Simulation summary

Na2ZnTe2 [Ibam] was studied in DFT (PBE), where its computed VBM–CBM gap equals 1.7 eV.
Within DFT (r2SCAN), hexagonal samarium yttrium molybdenum telluride Sm3Y3MoTe2 [P-62m] (remark: 4f levels left out) is found to have a computed VBM–CBM gap of 0.0 eV.